Calculated properties

Sr8Ca8Y7Ru8O48B in P1 by DFT-r2SCAN → magnetization M 0.00 μB/atom
Nb3Mg2Pb4SbO20 in Pc by DFT-r2SCAN → magnetization M 0.00 μB/atom